YFeScCrN₄ (Cmc2₁) by DFT-r2SCAN → largest atomic moment 2.97 μB, magnetisation 0.00 T, lead of parallel spins over the best other order -318 meV per magnetic atom
Fe11Co2Rh3 (Pm-3m), (111) surface by DFT-r2SCAN → surface energy 2.7 J/m2